Simulation summary

| Formula | Space group | Theory | Volume [Å³ per atom] |
|---|---|---|---|
| RuAl2 | I4/mmm | HSE06 | 13.6 |